First-principles data

Compound  Case  Method  Remark  Energy measured from the phase-separated perovskites 0.5 CaTiO₃ + 0.5 YAlO₃ [meV per formula unit]
perovskite CaTiO3 with 4 Y for Ca and 4 Al for Ti in 8 formula units  one quasi-random cell, stress-free  r2SCAN+rVV10  not checked against measurements; the perovskite cell's tilts and polarity may come from its cation order  69.1